Computed values

tetragonal SrV₂F₁₂ in P4̄m2, #115 was studied in r2SCAN+rVV10, where its ρ_calc equals 3.16 g/cc, its energy relative to competing phases equals 55 meV/atom and its E_coh per atom equals 4.71 eV per atom.
Within r2SCAN+U, monoclinic MgMn₃CrO₈ in Cm, #8 is found to have a ρ_calc of 4.31 g/cc and an energy relative to competing phases of 42 meV/atom.
LiScSi2O6 in Pbcn was studied in r2SCAN, where its ρ_calc equals 3.06 g/cc, its energy relative to competing phases equals -4 meV/atom and its E_coh per atom equals 6.37 eV per atom.
Within r2SCAN, HfCuSi2 in P4/nmm is found to have a ρ_calc of 8.22 g/cc, an energy relative to competing phases of 8 meV/atom, an E_coh per atom of 5.37 eV per atom and a DOS(E_F) of 0.34 per eV per atom.
monoclinic BaCaCl₄ in P2/c, #13 was studied in r2SCAN+rVV10, where its ρ_calc equals 2.97 g/cc and its E_coh per atom equals 4.51 eV per atom.
triclinic Co₂O(PO₄) in P1̄, #2 was studied in r2SCAN+U, where its ρ_calc equals 4.56 g/cc and its energy relative to competing phases equals 58 meV/atom.
4H-barium ruthenate in P6₃/mmc, #194 was studied in PBE, where its ρ_calc equals 6.87 g/cc, its E_coh per atom equals 5.41 eV per atom and its DOS(E_F) equals 0.49 per eV per atom.
orthorhombic TlAsO₃ in Pbcm, #57 was studied in PBE, where its ρ_calc equals 5.86 g/cc, its energy relative to competing phases equals 36 meV/atom and its E_coh per atom equals 3.95 eV per atom.
Within r2SCAN, LaMgNi4 in F-43m is found to have a ρ_calc of 7.45 g/cc, an energy relative to competing phases of -11 meV/atom, an E_coh per atom of 4.28 eV per atom and a DOS(E_F) of 0.63 per eV per atom.
Within r2SCAN, RbAu2PS4 in I222 is found to have a ρ_calc of 5.01 g/cc, an energy relative to competing phases of 36 meV/atom and an E_coh per atom of 3.38 eV per atom.
triclinic MgCrTi₂O₆ in P1, #1 was studied in r2SCAN+U, where its ρ_calc equals 4.36 g/cc and its energy relative to competing phases equals 28 meV/atom.
Within r2SCAN, Li2SnTeO6 in Pnn2 is found to have a ρ_calc of 5.41 g/cc, an energy relative to competing phases of -10 meV/atom and an E_coh per atom of 4.32 eV per atom.
Within r2SCAN, SrSn in Cmcm is found to have a ρ_calc of 4.91 g/cc, an energy relative to competing phases of -77 meV/atom, an E_coh per atom of 3.32 eV per atom and a DOS(E_F) of 0.37 per eV per atom. Measurements on SrSn (Cmcm) find a density of 5.02 g/cm³ (CrB type, X-ray diffraction).
Within r2SCAN, monoclinic AgF₃ (silver trifluoride) in C2/c, #15 is found to have a ρ_calc of 4.80 g/cc and an E_coh per atom of 2.53 eV per atom.
Within PBE, monoclinic RbSi₂BO₆ in Cc, #9 is found to have a ρ_calc of 3.06 g/cc, an energy relative to competing phases of 21 meV/atom and an E_coh per atom of 6.06 eV per atom.
Within r2SCAN+rVV10, trigonal Ta₂N₃ in P3̄m1, #164 is found to have a ρ_calc of 11.37 g/cc, an energy relative to competing phases of 310 meV/atom, an E_coh per atom of 7.24 eV per atom and a DOS(E_F) of 0.45 per eV per atom.